Relaxed structures from a DFT study of N on As's site at the Ga core of the 90° Shockley partial in GaAs (F-43m)

They can include metastable forms and reference structures, such as a clean host or a free molecule. Learned potentials proposed many of the starting structures, and made any amorphous part.

The defect in the dipole's cell (As287Ga288N), relaxed in r2SCAN:
576
Lattice="19.6274 -19.6999 0.0151 21.968 19.6999 -0.0305 0 0 16.0337" pbc="T T T"
As 15.678 -13.526 0.01
Ga 18.002 -12.711 0.011
As 17.968 -10.249 0.008
Ga 20.291 -9.441 0.005
As 20.326 -6.981 0.006
As 27.198 -6.997 -0.001
Ga 22.644 -6.159 0.003
Ga 29.5 -6.203 0.018
Ga 8.597 -6.102 0.005
As 36.219 -3.793 -0.01
As 15.856 -3.684 0.012
As 22.771 -3.697 0.002
As 29.56 -3.744 0.012
Ga 3.804 -2.875 0.013
Ga 18.213 -2.866 0.005
Ga 25.089 -2.865 -0.007
As 18.55 -0.422 0.002
Ga 7.887 0.323 0.01
Ga 1.118 0.41 0.014
As 35.443 2.837 0.002
As 21.15 2.872 -0.003
As 14.366 3.004 -0.007
Ga 23.479 3.71 -0.006
Ga 37.758 3.716 -0.013
Ga 16.648 3.753 0.001
As 30.6 6.12 0.028
As 16.709 6.187 0.006
As 23.583 6.164 -0.002
Ga 19.002 6.992 -0.002
Ga 25.912 6.981 0.002
Ga 32.928 6.998 -0.012
As 12.124 9.405 -0.012
As 19.015 9.437 0.003
As 25.941 9.439 -0.001
Ga 14.42 10.202 0.027
Ga 21.311 10.264 -0.005
Ga 28.264 10.275 0.01
As 21.263 12.718 -0.006
As 28.238 12.733 -0.017
Ga 16.677 13.464 -0.008
Ga 23.564 13.541 -0.007
As 23.463 15.996 -0.019
Ga 18.84 16.8 -0.016
As 3.464 -0.423 0.063
Ga 30.589 3.633 0.084
As 14.394 12.642 0.069
Ga 31.869 -3.013 0.215
Ga 13.892 0.624 0.272
As 32.427 -0.621 0.723
Ga 11.65 0.609 1.316
As 34.72 -0.609 1.743
As 12.226 -3.568 1.84
Ga 12.164 -6.048 1.941
As 28.794 -0.473 1.948
Ga 24.337 0.427 1.932
As 10.971 2.928 1.896
Ga 6.497 3.721 1.949
Ga 8.7 6.998 1.944
As 16.982 -16.813 2.011
Ga 19.291 -15.989 2.015
As 19.17 -13.536 2.012
As 26.048 -13.532 1.984
Ga 14.468 -12.734 2.014
Ga 21.48 -12.727 2.007
As 14.457 -10.251 2.005
As 21.44 -10.27 2.006
As 28.301 -10.269 1.988
Ga 30.608 -9.513 2.001
Ga 9.808 -9.374 2.027
Ga 16.796 -9.432 2.012
Ga 23.742 -9.446 2.008
As 30.599 -7.084 2.008
As 16.834 -6.963 2.015
As 23.769 -6.991 2.006
As 9.815 -6.886 2.014
Ga 19.176 -6.157 2.01
Ga 26.072 -6.18 2.001
As 5.019 -3.68 2.021
As 19.317 -3.696 2.021
As 26.17 -3.722 1.997
Ga 35.099 -3.03 2.009
Ga 21.653 -2.86 2.003
Ga 28.471 -2.931 2.012
Ga 7.339 -2.802 2.004
Ga 14.676 -2.803 1.977
As 21.984 -0.412 1.984
Ga 17.509 0.412 2.03
Ga 39.277 0.433 1.97
As 4.237 2.856 1.999
As 17.722 2.869 2.004
As 24.643 2.874 1.987
Ga 34.153 3.594 2.005
Ga 20.024 3.699 2.003
Ga 27.014 3.676 1.998
Ga 13.211 3.821 1.969
As 27.089 6.144 2
As 34.092 6.099 1.987
As 13.267 6.238 2.001
As 20.127 6.154 2.003
Ga 15.571 6.984 2.01
Ga 22.435 6.988 2.002
Ga 29.434 6.955 2.04
As 15.574 9.419 2.026
As 22.466 9.445 2.001
As 29.456 9.44 2.012
Ga 17.863 10.241 2.008
Ga 24.78 10.273 2.001
As 17.82 12.689 2.008
As 24.753 12.731 1.995
Ga 20.104 13.525 1.999
Ga 27.075 13.562 1.995
As 19.999 15.979 1.986
Ga 22.282 16.814 1.983
As 21.964 19.272 1.981
Ga 32.882 -6.302 2.115
As 15.218 -0.397 2.057
Ga 4.648 0.407 2.06
As 31.709 2.782 2.137
As 32.849 -3.87 2.239
As 7.031 -0.354 2.188
Ga 31.036 0.405 2.453
As 11.764 -0.371 3.637
Ga 11.174 -2.759 3.91
As 38.075 -0.423 3.913
Ga 27.651 0.409 3.903
Ga 35.691 0.429 3.879
Ga 9.854 3.791 3.926
As 9.842 6.223 3.942
As 20.441 -16.83 4.019
Ga 22.735 -16.006 4.022
As 22.62 -13.555 4.015
As 15.672 -13.535 4.015
Ga 17.999 -12.719 4.014
Ga 24.915 -12.747 4.008
As 17.966 -10.259 4.012
As 24.866 -10.295 4.008
As 10.973 -10.248 4.027
Ga 27.157 -9.488 3.998
Ga 13.298 -9.38 4.004
Ga 20.289 -9.45 4.011
As 27.155 -7.053 4.005
As 20.325 -6.99 4.009
As 13.316 -6.892 3.981
Ga 29.462 -6.336 4.011
Ga 22.64 -6.161 4.006
Ga 15.674 -6.108 4.019
Ga 8.664 -5.994 4.028
As 29.458 -3.919 4.001
As 36.23 -3.765 4.031
As 22.77 -3.705 4.001
As 15.774 -3.641 4.026
As 8.682 -3.489 4.032
Ga 3.795 -2.883 4.022
Ga 25.081 -2.878 3.997
Ga 18.162 -2.848 4.015
As 3.448 -0.43 4.02
As 25.354 -0.424 3.972
Ga 1.13 0.414 3.996
Ga 14.06 0.397 4.043
Ga 20.884 0.421 4.02
As 28.153 2.833 4.024
As 14.286 2.87 3.955
As 21.162 2.872 4.002
As 35.411 2.875 3.996
As 7.573 2.978 3.99
Ga 16.582 3.684 4.001
Ga 23.492 3.705 3.995
Ga 37.755 3.706 3.978
As 16.679 6.138 4.011
As 23.597 6.166 4
Ga 12.13 7.013 4.002
Ga 18.978 6.962 4.005
Ga 25.926 6.993 4.002
Ga 32.937 6.961 4.009
As 12.122 9.441 4.009
As 19.005 9.414 4.006
As 25.965 9.461 4.001
Ga 14.43 10.193 4.037
Ga 21.302 10.252 4.005
Ga 28.297 10.307 4.011
As 21.265 12.707 4
As 28.298 12.788 4.001
Ga 16.677 13.483 4.018
Ga 23.569 13.531 3.998
As 23.458 15.985 3.988
Ga 18.845 16.822 3.981
As 18.535 -0.407 4.071
Ga 30.571 3.622 4.132
As 30.595 6.108 4.073
As 14.412 12.623 4.078
Ga 31.666 -3.041 4.242
Ga 8.071 0.588 4.286
As 31.155 -0.635 4.77
Ga 10.31 0.593 5.321
As 28.853 -0.62 5.762
As 34.775 -0.473 5.926
Ga 39.252 0.422 5.93
As 10.94 2.915 5.907
As 16.959 -16.821 6.017
Ga 19.276 -16 6.022
As 19.161 -13.544 6.022
As 26.046 -13.531 6.03
Ga 14.504 -12.692 6.02
Ga 21.472 -12.736 6.023
As 21.431 -10.278 6.018
As 28.304 -10.27 6.002
As 14.476 -10.224 6.009
Ga 23.733 -9.457 6.008
Ga 30.602 -9.488 6.029
Ga 9.809 -9.377 6.034
Ga 16.811 -9.422 6.016
As 30.596 -7.057 6.038
As 16.848 -6.962 6.01
As 23.755 -7.004 6.011
As 9.815 -6.89 6.033
Ga 19.186 -6.157 6.013
Ga 26.058 -6.209 6.01
Ga 12.162 -6.052 6.008
As 26.13 -3.761 6.01
As 4.997 -3.709 6.027
As 19.33 -3.701 5.999
As 12.217 -3.565 6.01
Ga 28.426 -3.026 5.986
Ga 21.664 -2.866 6.004
Ga 35.072 -2.939 6.016
As 21.999 -0.419 6.014
Ga 24.315 0.44 5.996
As 4.234 2.861 6.016
As 17.703 2.866 6.008
As 24.627 2.885 6.007
Ga 6.504 3.722 6.032
Ga 13.229 3.713 5.966
Ga 20.02 3.689 6.002
Ga 26.981 3.705 6.001
Ga 34.231 3.711 6.043
As 20.123 6.147 6.008
As 13.253 6.161 5.989
As 27.078 6.165 6.013
As 34.145 6.178 6.021
Ga 8.705 6.989 5.964
Ga 15.55 6.958 6.016
Ga 22.434 6.978 6.004
Ga 29.419 6.984 6.049
As 15.567 9.4 6.037
As 22.464 9.435 6.006
As 29.45 9.459 6.026
Ga 17.86 10.221 6.01
Ga 24.778 10.259 6.006
As 17.828 12.667 6.008
As 24.744 12.716 6.001
Ga 20.105 13.53 5.999
Ga 27.064 13.54 6.007
As 20 15.989 5.987
Ga 22.286 16.823 5.99
As 21.978 19.284 5.968
Ga 32.89 -6.29 6.092
Ga 7.303 -2.822 6.085
Ga 14.635 -2.779 6.053
As 6.756 -0.413 6.106
Ga 4.473 0.398 6.064
Ga 17.342 0.421 6.066
As 32.862 -3.855 6.172
As 14.951 -0.332 6.186
As 31.909 2.834 6.152
Ga 32.55 0.45 6.459
As 10.199 -0.391 7.632
Ga 10.778 -2.77 7.908
As 25.514 -0.421 7.937
Ga 27.905 0.423 7.897
Ga 35.927 0.399 7.883
Ga 9.862 3.75 7.928
As 20.434 -16.832 8.03
Ga 22.733 -16.019 8.038
As 22.626 -13.557 8.028
As 15.678 -13.525 8.027
Ga 18.002 -12.711 8.029
Ga 24.907 -12.694 8.017
As 17.968 -10.249 8.024
As 24.877 -10.249 8.016
Ga 13.302 -9.403 8.018
Ga 20.29 -9.441 8.023
Ga 27.179 -9.446 8.005
As 20.326 -6.98 8.021
As 27.198 -6.997 8.016
As 13.338 -6.931 8
Ga 22.644 -6.158 8.017
Ga 29.499 -6.203 8.035
Ga 8.6 -6.098 8.048
Ga 15.696 -6.141 8.021
As 36.218 -3.793 8.002
As 15.865 -3.685 7.987
As 22.771 -3.697 8.014
As 29.56 -3.744 8.029
Ga 3.807 -2.877 8.042
Ga 18.22 -2.865 8.007
Ga 25.089 -2.864 8.008
As 18.553 -0.421 8.011
As 38.221 -0.433 7.964
Ga 1.114 0.409 8.045
Ga 20.871 0.424 7.997
As 7.628 2.829 8.02
As 35.443 2.837 8.021
As 21.151 2.873 8.01
As 28.19 2.863 7.983
As 14.372 3.011 8.001
Ga 23.48 3.711 8.009
Ga 37.757 3.716 8.005
Ga 16.653 3.757 8.013
As 30.6 6.121 8.05
As 9.835 6.188 7.962
As 16.711 6.19 8.02
As 23.584 6.165 8.014
Ga 12.13 6.973 7.99
Ga 19.004 6.993 8.013
Ga 25.912 6.982 8.019
Ga 32.928 6.999 8.03
As 12.125 9.405 8.003
As 19.016 9.438 8.017
As 25.943 9.441 8.016
Ga 14.42 10.202 8.041
Ga 21.312 10.265 8.009
Ga 28.266 10.278 8.03
As 21.264 12.719 8.003
As 28.241 12.737 8.025
Ga 16.677 13.464 8.005
Ga 23.565 13.541 8.001
As 23.464 15.996 7.996
Ga 18.839 16.8 7.993
As 10.956 -10.2 8.067
As 3.458 -0.427 8.107
Ga 7.9 0.328 8.12
Ga 30.589 3.633 8.103
As 14.394 12.642 8.083
As 8.482 -3.658 8.176
Ga 31.868 -3.013 8.232
Ga 13.925 0.627 8.262
As 32.427 -0.622 8.739
Ga 11.679 0.626 9.263
As 12.32 -3.574 9.799
As 34.72 -0.611 9.758
Ga 24.338 0.429 9.947
As 10.982 2.927 9.909
As 16.981 -16.814 10.028
Ga 19.29 -15.989 10.034
As 19.171 -13.536 10.029
As 26.045 -13.521 10.006
Ga 14.471 -12.735 10.033
Ga 21.48 -12.727 10.028
As 14.463 -10.253 10.025
As 21.44 -10.269 10.024
As 28.302 -10.268 10.005
Ga 30.609 -9.513 10.017
Ga 16.8 -9.433 10.031
Ga 23.741 -9.442 10.023
As 30.599 -7.084 10.024
As 16.843 -6.963 10.034
As 23.769 -6.988 10.021
Ga 19.182 -6.154 10.027
Ga 26.072 -6.179 10.017
Ga 12.15 -6.056 9.98
As 19.321 -3.693 10.029
As 26.168 -3.72 10.014
Ga 35.101 -3.032 10.023
Ga 21.656 -2.858 10.016
Ga 28.47 -2.931 10.03
Ga 14.771 -2.791 9.972
As 28.793 -0.472 9.965
As 21.985 -0.41 9.999
Ga 17.531 0.423 10.043
Ga 39.269 0.432 9.987
As 4.251 2.829 10.024
As 17.73 2.878 10.018
As 24.645 2.877 10.003
Ga 34.153 3.59 10.026
Ga 6.494 3.736 9.983
Ga 20.031 3.702 10.018
Ga 27.015 3.68 10.014
Ga 13.219 3.828 9.976
As 27.091 6.149 10.018
As 34.096 6.095 10.015
As 13.269 6.243 10.015
As 20.127 6.155 10.018
Ga 8.7 6.999 9.961
Ga 15.574 6.987 10.024
Ga 22.433 6.985 10.018
As 15.574 9.421 10.041
As 22.458 9.44 10.016
As 29.455 9.455 10.037
Ga 17.863 10.241 10.023
Ga 24.77 10.264 10.017
As 17.818 12.688 10.022
As 24.723 12.718 10.008
Ga 20.102 13.522 10.01
Ga 27.03 13.56 10.027
As 19.988 15.976 9.997
Ga 22.267 16.81 9.994
As 21.952 19.268 10.002
Ga 9.786 -9.294 10.084
As 9.76 -6.77 10.117
Ga 32.883 -6.303 10.131
As 4.993 -3.69 10.055
As 15.24 -0.375 10.068
Ga 4.682 0.364 10.112
Ga 29.437 6.966 10.059
As 31.709 2.781 10.155
As 32.85 -3.87 10.255
As 7.071 -0.463 10.283
Ga 7.368 -2.989 10.438
Ga 31.036 0.404 10.471
As 11.822 -0.237 11.641
Ga 11.834 -2.596 11.917
As 38.071 -0.427 11.931
Ga 27.651 0.411 11.92
Ga 35.689 0.423 11.896
Ga 9.866 3.792 11.944
As 20.443 -16.83 12.035
Ga 22.744 -16.02 12.039
As 22.622 -13.564 12.031
As 15.675 -13.538 12.032
Ga 18.001 -12.72 12.031
Ga 24.909 -12.734 12.024
As 17.971 -10.26 12.03
As 24.864 -10.286 12.024
As 10.969 -10.225 12.044
Ga 27.158 -9.487 12.015
Ga 13.301 -9.38 12.022
Ga 20.292 -9.447 12.028
As 27.156 -7.051 12.022
As 20.329 -6.988 12.026
As 13.328 -6.891 11.999
Ga 29.463 -6.336 12.028
Ga 22.643 -6.159 12.023
Ga 15.688 -6.106 12.036
As 29.459 -3.919 12.018
As 36.228 -3.766 12.048
As 22.767 -3.702 12.019
As 15.81 -3.637 12.046
Ga 3.74 -2.924 12.037
Ga 25.08 -2.876 12.014
Ga 18.19 -2.844 12.033
As 3.427 -0.459 12.037
As 25.354 -0.421 11.989
Ga 1.124 0.414 12.012
Ga 20.89 0.423 12.038
As 28.153 2.836 12.041
As 14.312 2.92 11.974
As 21.163 2.873 12.019
As 35.413 2.868 12.013
As 7.584 2.989 12.009
Ga 16.608 3.706 12.019
Ga 23.493 3.705 12.012
Ga 37.754 3.704 11.995
As 9.848 6.224 11.957
As 16.686 6.153 12.028
As 23.594 6.164 12.017
Ga 12.134 7.015 12.019
Ga 18.984 6.967 12.022
Ga 25.922 6.992 12.018
Ga 32.933 6.973 12.026
As 12.123 9.442 12.026
As 19.002 9.416 12.023
As 25.954 9.457 12.018
Ga 21.297 10.247 12.021
Ga 28.279 10.314 12.027
As 21.248 12.7 12.016
As 28.253 12.784 12.019
Ga 16.678 13.482 12.035
Ga 23.547 13.52 12.014
As 23.411 15.971 12.005
Ga 18.842 16.819 11.997
Ga 8.463 -5.647 12.053
N 8.084 -3.751 12.065
As 18.542 -0.401 12.09
Ga 14.132 0.47 12.062
Ga 30.572 3.625 12.149
As 30.595 6.113 12.09
Ga 14.432 10.194 12.054
As 14.413 12.623 12.095
Ga 31.667 -3.042 12.259
Ga 8.072 0.603 12.305
As 31.155 -0.636 12.787
Ga 10.298 0.599 13.369
Ga 7.316 -3.032 13.696
As 28.853 -0.62 13.779
As 34.776 -0.475 13.945
Ga 39.248 0.421 13.946
As 10.954 2.92 13.925
As 16.959 -16.823 14.033
Ga 19.275 -16.001 14.036
As 19.161 -13.544 14.038
As 26.044 -13.517 14.042
Ga 14.507 -12.694 14.035
Ga 21.473 -12.736 14.035
As 21.432 -10.277 14.034
As 28.305 -10.27 14.018
As 14.481 -10.226 14.023
Ga 23.733 -9.453 14.027
Ga 30.604 -9.488 14.047
Ga 16.815 -9.423 14.031
Ga 9.784 -9.302 14.011
As 16.856 -6.962 14.026
As 23.755 -7.001 14.03
As 9.757 -6.778 13.966
Ga 19.192 -6.154 14.03
Ga 26.058 -6.208 14.027
Ga 12.145 -6.059 14.002
As 26.129 -3.76 14.027
As 4.953 -3.728 14.03
As 19.331 -3.698 14.028
Ga 28.426 -3.025 14.003
Ga 21.665 -2.865 14.027
Ga 35.074 -2.941 14.035
As 6.783 -0.543 14.041
As 22 -0.417 14.035
Ga 4.518 0.36 14.045
Ga 24.316 0.441 14.015
As 4.247 2.837 14.025
As 17.707 2.872 14.03
As 24.627 2.886 14.025
Ga 6.499 3.742 14.034
Ga 13.239 3.722 13.995
Ga 20.023 3.689 14.022
Ga 26.982 3.708 14.019
As 20.121 6.146 14.026
As 13.255 6.168 14.009
As 27.079 6.169 14.03
As 34.149 6.172 14.026
Ga 8.707 6.989 13.98
Ga 15.553 6.961 14.036
Ga 22.43 6.972 14.022
As 22.453 9.426 14.024
As 29.447 9.471 14.035
Ga 17.86 10.221 14.029
Ga 24.765 10.246 14.023
As 17.826 12.667 14.028
As 24.709 12.697 14.022
Ga 20.102 13.528 14.021
Ga 27.012 13.53 14.009
As 19.989 15.986 14.01
Ga 22.271 16.82 14.012
As 21.97 19.281 13.982
As 30.597 -7.057 14.056
Ga 32.892 -6.291 14.109
As 12.29 -3.565 14.072
Ga 14.713 -2.76 14.089
Ga 17.351 0.428 14.089
Ga 34.232 3.706 14.054
Ga 29.422 6.993 14.065
As 15.567 9.402 14.056
As 32.863 -3.856 14.19
As 14.957 -0.31 14.214
As 31.909 2.833 14.168
Ga 32.55 0.45 14.476
As 10.209 -0.385 15.668
As 8.472 -3.662 15.916
Ga 10.776 -2.768 15.925
Ga 27.905 0.423 15.914
Ga 35.927 0.399 15.901
Ga 9.861 3.746 15.94
As 20.434 -16.831 16.042
Ga 22.733 -16.018 16.035
As 22.627 -13.556 16.038
Ga 24.907 -12.693 16.034
As 10.955 -10.201 16.027
As 24.877 -10.248 16.034
Ga 13.301 -9.403 16.026
Ga 27.179 -9.446 16.022
As 13.337 -6.93 15.996
Ga 15.695 -6.141 16.027
As 25.514 -0.422 15.955
As 38.222 -0.434 15.984
Ga 20.868 0.423 16.018
As 7.624 2.826 15.998
As 28.19 2.863 15.999
As 9.834 6.185 15.978
Ga 12.129 6.972 16.011
